DFT results

According to DFT (r2SCAN), In2BP3 (space group I-4m2) (-1% biaxial strain in the (001) plane) has a strain energy Es of 1.764 meV/atom and a mean in-plane stress σ∥ (positive = tensile) of -1.354 GPa.

According to SevenNet-0 (machine-learned potential), Be4SO3 (space group Amm2) (-2% biaxial strain in the (001) plane) has a strain energy Es of 8.050 meV/atom and a mean in-plane stress σ∥ (positive = tensile) of -7.531 GPa.